First-principles data

Crystal & Symmetry & Functional & Remark & ω_max(Γ) [cm⁻¹] \\
\hline
trigonal LaPtI & P-3m1 & r²SCAN+D3(BJ) & without LO-TO splitting & 168 \\